GFN1-xTB (tight binding) run on InAl2PAs2 (space group Imm2), -1.2% biaxial strain parallel to (010) finished: cell volume per atom = 22.6 Å^3/atom
PBE run on NiPtAu2 (space group P-6m2), lattice fixed to that of PdPtAu2 finished: total magnetic moment per atom = 0.11 μ_B/atom
r2SCAN run on TaVCN (space group P3m1) finished: cell volume per atom = 10.2 Å^3/atom
GW (G0W0@PBE) run on C (space group Fd-3m) finished: calculated energy gap = 5.52 eV [measured: band gap 5.5 eV (diamond, 300 K)]